First-principles data

| crystal | symmetry | case | functional | remark | result |
|---|---|---|---|---|---|
| α-cristobalite SiO$_2$(101) with single silanols (one OH per surface Si) at 4.9 per nm² | - | reaction O-Si(nPr)Cl2* + H2O → O-SiCl2(OH)* + C3H8 (co-reactant's ligand exchange; following O-H* + Si(nPr)Cl3 → O-Si(nPr)Cl2* + HCl; the grafted Si is bonded to one O of the surface), slab model with a 1.63 nm² lateral cell | ωB97M-V//r²SCAN+rVV10 | r2SCAN+rVV10 missed its lab check on barriers; a higher saddle may lie on the way | E$_a$ from the adsorbed state 2.38 eV; E$_{TS}$ − E(separated reactants) 1.70 eV; reverse reaction barrier relative to the adsorbed product state 2.89 eV |
| reaction BCl(OH)(g) + e⁻ → BCl(g) + OH⁻(g) | - | - | PBE0-D3(BJ)//ωB97X-D3(BJ) | not checked against measurements | 0 K thermochemical threshold energy 3.25 eV |
| bare InP(110) surface | - | surface P atom (bonded to In, and to 3 O of the adsorbate; 1.9 Å below the adsorbate-free surface's top heavy atom) beside reacted O3 (split into 3 × O (on In and P)), 0.68 nm⁻² coverage | r²SCAN+rVV10 | other products may be lower | length of the P–In bond 2.52 Å; min. P-O bond length (O in adsorbate) 1.54 Å; longest surface–adsorbate P–O bond 1.58 Å |
| 4-layer stack of InSe in AbbA CaaC AccA CbbC stacking | - | anion positions in capital letters, lowest atomic plane first | optB86b-vdW | not checked against measurements | E$_v$ vs. top-surface vacuum level -5.620 eV; conduction band edge E$_c$ relative to the vacuum level on the upper side -4.929 eV |
| beta-carborundum | - | missing C atom (V$_\text{C}$), 3C polytype, charge +1, spin 1/2, about Cs symmetry, nucleus: Si with 4 C at 1.88 to 1.89 Å, 5.44 Å from the atom with the most spin, mean of 4 alike | PBEsol on HSE06 geometries | not a gapped ground state in this method; the isotropic part lacks core polarization | A$_{iso}$(²⁹Si) -3.90 MHz; anisotropic part b of the silicon-29 hyperfine interaction (where A∥ = a + 2b) -0.55 MHz |
| Ti at the coincidence interface of Mo(110) with O-terminated α-quartz SiO2(0001) | - | substituting on the most open Mo site, one solute atom per 1.19 nm², matched at 17:6 surface cells, rotated by 4.7°, SiO2 strained by -0.9% and -4.3% | r²SCAN | not checked against measurements; an idealized interface, with no sites tried inside the SiO2; the partner has distorted | segregation energy relative to a substitutional site in bulk Mo (negative = favorable segregation) 0.12 eV |
| the gas-phase ion-pair formation e⁻ + ZnMe(OMe) → ZnMe⁺ + OCH3⁻ + e⁻ | - | - | ωB97M-V//ωB97X-D3(BJ) | not checked against measurements | 0 K thermochemical threshold energy 9.46 eV |
| Si(100)-(2×1), with one OH and one H on each dimer, and every OH on the same side of the row | - | band of the symmetric C-H stretch of CH3 bonded to N (3 modes per cell) at the reacting site after the step O-H* + Hf(NEtMe)4 → O-Hf(NEtMe)3* + HNEtMe, 1.2 nm² cell | GGA-PBEsol | not checked against measurements; the product may have lower forms | IR band intensity per simulation cell (electric field along the surface normal) 20 km/mol |
| Ga$_2$O$_3$ in the amorphous phase | - | O atom (neighbours Ga at 1.77 Å (which has 4 O), Ga at 1.80 Å (5 O)), no defects, quench #4, broadening = 1 eV, energy calibrated to expt. ZnO peak | r²SCAN with half a core hole | not checked against measurements; a learned potential made the glass | O K-edge absorption cross section at the 1st of 2 peaks 1.23 Mb; absolute height of the 2nd of 2 peaks in the oxygen K-edge absorption spectrum 0.78 Mb |
| reduced-density amorphous InGaZnO$_4$ (ρ = 4.75 g cm⁻³) | - | O atom (bonded to 1 In and 2 Zn; 1.58 Å from the defect) at interstitial H (charge -1; as a hydroxyl; nearest metals Ga at 2.4 Å, Zn at 2.5 Å, In at 2.5 Å, Zn at 3.0 Å and In at 3.0 Å) | r²SCAN | not checked against measurements; a learned potential made the glass; it may ionize in a larger cell; metals trap two of the electrons, and in HSE06 such forms are almost never as stable as charge +1; without the cell's charged background, about 0.2 eV higher per unit of positive charge; with the core hole its sign may differ | initial-state O 1s core-level binding energy shift relative to the O average in the defect-free film 0.38 eV; initial-state contribution to the O 1s binding energy shift, referenced to the same atom with no defect present 0.56 eV |
| Sc(Me-amd)Cp2 adsorbed on Al/Sc-terminated Al3Sc(111) | - | Me-amd: N,N'-dimethylacetamidinate | rev-vdW-DF2 | this method missed its lab check | adsorbate binding energy (negative = attractive) -1.25 eV; formation energy referenced to solid Sc and gas-phase CH$_4$, NH$_3$ and H$_2$ 11.18 eV |
| thermal ALD of RuSi on Ru/Si-terminated CsCl-type RuSi(110) from RuCp2, then SiCl4, then H2 | - | doses: 10 Pa for 2 s then 100 Pa for 10 s then 100 Pa for 10 s, with 5 s purges | a mean-field microkinetic model on r²SCAN+rVV10//rev-vdW-DF2 (worse than guessing on published processes) | this model missed its lab check; growth from the precursor alone may be false; the model has no sink for the precursor's carbon, so any that stays limits growth; self-limited growth, off the film's composition, with solid SiC favoured | net Ru deposition per ALD cycle at 300 °C 0.37 atoms/nm²; net Si deposition per ALD cycle at 300 °C 0.56 atoms/nm² |
| wurtzite AlN with Sc on 8.33% of the cation sites | - | (0001) film at 0% biaxial strain, one quasi-random Al44Sc4N48 cell | HSE06 on r²SCAN+rVV10 geometries | this method missed its lab check | calculated energy band gap (counting any defect levels) 5.48 eV |
| titanium disilicide | No. 70 | structure type C54, axis convention c > a > b, tensile axis [010], other σ$_{ij}$ = 0 | GGA-PBEsol | - | tensile Cauchy stress σ at a strain of 15% 27.8 GPa; tensile Cauchy stress σ at a strain of 17.5% 28.9 GPa; tensile Cauchy stress σ at a strain of 20% 29.0 GPa; tensile Cauchy stress σ at a strain of 22.5% 28.3 GPa |
| ZrO$_2$ + 18.8 at.% La (cation basis), orthorhombic Pbca, antipolar, with 4.69% of O sites empty to balance the dopant charge | - | zero stress, one Zr$_{26}$La$_6$O$_{61}$ special quasirandom structure (SQS) | HSE06 on r²SCAN+rVV10 geometries | not checked against measurements | calculated energy band gap (counting any defect levels) 5.07 eV |
| SiH$_4$ adsorbed on the clean β-Si$_3$N$_4$(0001) surface | - | non-dissociative adsorption, θ = 0.67 nm⁻² | RPA+rSE@PBEsol//r²SCAN+rVV10 | not checked against measurements; the surface is metastable, as it has a lower form; at best metastable, as a reacted form is lower in r2SCAN+rVV10 | electronic adsorption energy ΔE$_{ads}$, exothermic negative -0.91 eV |
| clean copper (111) surface | - | reaction [CH3O3S]* + HfCp(NMe2)3 → NMe2* + [CH3O3S]Hf(C5H5)(NMe2)2* (HfCp(NMe2)3 = (cyclopentadienyl)tris(dimethylamido)hafnium) at a full inhibitor layer of methanesulfonic acid (bound by MeSO3H → CH3SO3* + ½ H2; 5.4 per nm²), less one molecule per cell,, 1.48 nm² of surface per supercell | optB88-vdW//r²SCAN+rVV10 | not checked against measurements; an unconfirmed saddle; the reference layer relaxed to a lower form | energy of the transition state with respect to the separated reactants 0.57 eV; activation barrier relative to the adsorbed state 1.63 eV |
| otherwise H-saturated Si(111) | - | reaction Br* + H* → HBr(g) (recombinative desorption) at two neighbouring top atoms (Ge-Br and Ge-H), slab model with a 1.15 nm² lateral cell | transition-state theory on rev-vdW-DF2//r²SCAN+rVV10 | r2SCAN+rVV10 missed its lab check on barriers; the products lie above the transition state | base-10 logarithm of the barrier-crossing rate constant in s⁻¹ at 400 °C -2.6; base-10 logarithm of the barrier-crossing rate constant in s⁻¹ at 600 °C 1.1; base-10 logarithm of the barrier-crossing rate constant in s⁻¹ at 800 °C 3.5; base-10 logarithm of the barrier-crossing rate constant in s⁻¹ at 1000 °C 5.1 |
| O$_2$_i molecule in a-In-Ga-Zn-O at an In:Ga:Zn atomic ratio of 3:2:1 | - | at a void-edge site hosting molecular O$_2$ (S = 1) at q = 0, neither O coordinated to a metal | HSE | a learned potential made the glass; not checked against measurements, and a related check on crystals missed; one site in one model | (0/−2) charge transition level below the CBM 0.26 eV; (0/−1) charge transition level below the CBM 0.59 eV; (−1/−2) charge transition level below the CBM -0.06 eV |
| Mo_2/F-TiN(111) (full F layer on the next N sites) | - | energetically best mounded or standing shape | r²SCAN+rVV10 | an idealized termination | d$_{min}$(Mo-Mo) in the cluster 1.99 Å; d$_{min}$ to surface F 2.59 Å; total Bader charge of the cluster 0.40 e; cluster net spin magnetic moment from Hirshfeld analysis 0.5 μB; adhesion energy relative to the free cluster frozen in its supported geometry (positive = bound) 0.35 eV |
| Li2PdAl | F-43m | (001) top surface, current in that plane and perpendicular to [110], single crystal with fully diffuse surfaces | r²SCAN + a Boltzmann size-effect model | not checked against measurements; its bulk resistivity comes from a calculation that missed its lab check | film resistivity ρ at t = 5 nm, T = 295 K 16.7 μΩ-cm; film resistivity ρ at t = 10 nm, T = 295 K 12.2 μΩ-cm; film resistivity ρ at t = 20 nm, T = 295 K 9.74 μΩ-cm |
| hafnon (hafnium(IV) silicate) | - | interstitial H atom neighboring a missing Hf atom (H$_\text{i}$–V$_\text{Hf}$), charge state -3 | r²SCAN | such values missed their lab check, which had only other elements | initial-state Hf 4f BE shift vs. pristine bulk (one atom, 3.2 Å from defect center) -0.90 eV |
| gas-phase dissociation SnH3(SMe)⁻ → SnH3⁻ + SMe | - | - | ωB97M-V//ωB97X-D3(BJ) | not checked against measurements | dissociation energy (T = 0 K) 1.20 eV |
| the reactant complex of the gas-phase abstraction Ru(dmpd)2 + H → Ru(CH3C(CH2)CHC(CH2)CH2)(dmpd) + H2 | - | doublet; dmpd: 2,4-dimethylpentadienyl | PBE0-D3(BJ)//ωB97X-D3(BJ) | not checked against measurements | enthalpy change from the free reactants at 298 K -65.3 kJ/mol |
| parallel H-MoTe$_2$ homobilayer along the lateral displacement pathway from AbA BcB to AbA CaC | - | under +4% biaxial strain, stacking listed bottom to top, anions in uppercase | rev-vdW-DF2 | not checked against measurements; sensitive to the choice of valence shells | line energy of a shear domain wall in the Frenkel-Kontorova model 0.861 eV/nm; E$_{DW}$ (tensile wall, FK model) 1.403 eV/nm; Frenkel–Kontorova width of a tensile-type domain wall 4.37 nm |
| metallic silver | No. 225 | free-standing [110] nanowire (d = 0.78 nm), 8 atoms in one repeat length | PBEsol on rescaled r²SCAN geometries | - | electronic density of states at the Fermi energy, N(E$_F$) 0.271 states/(eV atom) |
| gas-phase reaction AlH(CH$_3$)$_2$ + CH$_3$OH → Al(CH$_3$O)(CH$_3$)$_2$ + H$_2$ | - | - | transition-state theory with Eckart tunneling on PW6B95-D3(BJ)//ωB97X-D3(BJ) | the same calculation in ωB97M-V missed its lab check on rates; overstated, as the saddle lies below the reactants | base-10 logarithm of the limiting high-pressure rate constant k$_∞$ in cm³ molecule⁻¹ s⁻¹ at 100 °C -10.1; base-10 logarithm of the limiting high-pressure rate constant k$_∞$ in cm³ molecule⁻¹ s⁻¹ at 200 °C -10.9; base-10 logarithm of the limiting high-pressure rate constant k$_∞$ in cm³ molecule⁻¹ s⁻¹ at 300 °C -11.4; base-10 logarithm of the limiting high-pressure rate constant k$_∞$ in cm³ molecule⁻¹ s⁻¹ at 400 °C -11.8 |
| clean tungsten (110) surface | - | reaction MoO2Cl2 → MoCl* + O* + O* + Cl* (in which further bonds part too), 1.13 nm² of surface per supercell | RPBE//r²SCAN+rVV10 | r2SCAN+rVV10 missed its lab check on barriers; a higher saddle may lie on the way; a lower path may exist; other bonds change too | energy of the transition state with respect to the separated reactants -2.38 eV; largest E$_a$ from a path minimum 0.18 eV |
| surface reaction CH$_3$CCH$_2$(ads) + O(ads) → CH$_3$CCH(ads) + OH(ads) on Mo(110) | - | - | optB88-vdW//rev-vdW-DF2 | not checked against measurements | surface reaction energy ΔE, each adsorbate in its own cell -0.06 eV |
| perovskite LaGaO3 | - | stress-free, space group Pnma, pseudocubic axes a ≤ b ≤ c, single domain at 0 K and fixed strain | DFT-LDA | not checked against measurements | large-signal ε$_r$ (E ∥ c, ±1 MV/cm) 26.6; induced polarization along c at 1 MV/cm 2.26 μC cm⁻²; stored energy density U under an electric field of 1 MV/cm along c 1.13 J/cm³ |
| Ru$_2$Al$_3$ | No. 139 | interstitial F (F$_\text{i}$) diffusion, highest-energy TS for 3D migration, F coordination: 2 Al + 2 Ru | r²SCAN | - | lower vibrational energy ħω of F perpendicular to the migration path (host atoms fixed) 56 meV; ħω of F (stiffer of two modes perpendicular to the path, fixed host) 75 meV |
| amorphous In-Zn oxide (In:Zn = 1:5) | - | In atom (bonded to 5 O; 2.91 Å from the defect) at interstitial H (charge +1; as a hydroxyl; nearest metals Zn at 2.3 Å, Zn at 2.4 Å, Zn at 2.4 Å, Zn at 2.5 Å and Zn at 2.9 Å) | LAK on r²SCAN geometries | such values missed their lab check, which had only other elements; a learned potential made the glass; includes a lasting rearrangement of the glass; the sign means little, as η is near 1 | ¹¹⁵In nuclear quadrupole coupling constant (C_Q) -73 MHz |